DFT results

HfSi [Pnma], random distribution of Si on the Hf sublattice, concentration 12% on the hafnium sublattice, 6.2 per 100 sites overall by DFT (PBEsol) (remark: many defects may have changed form on relaxing; not fully relaxed) → shortest distance from Hf to the nearest Hf 3.23 Å, shortest distance from Hf to the nearest Si 2.61 Å, shortest distance from Si to the nearest Si 2.29 Å
HfAl3 [I4/mmm], chemical (antisite) disorder, D0_22 phase, LRO parameter η = 0.00, 1 = fully ordered, 0 = fully disordered by DFT (PBEsol) (remark: a cell changed shape, which a film might not allow) → shortest distance from Hf to the nearest Hf 2.86 Å, shortest distance from Hf to the nearest Al 2.63 Å, shortest distance from Al to the nearest Al 2.51 Å
HfSi2 [Cmcm], randomly placed Si vacancies, 5.9 per 100 lattice sites, or 9% of the Si sites by DFT (PBEsol) → shortest distance from Hf to the nearest Hf 3.37 Å, shortest distance from Hf to the nearest Si 2.60 Å, shortest distance from Si to the nearest Si 2.34 Å
HfN [Fm-3m], randomly distributed Hf vacancies, concentration 12% on the hafnium sublattice, 5.8 per 100 sites overall by DFT (PBEsol) → shortest distance from Hf to the nearest Hf 2.99 Å, shortest distance from Hf to the nearest N 1.99 Å, shortest distance from N to the nearest N 2.86 Å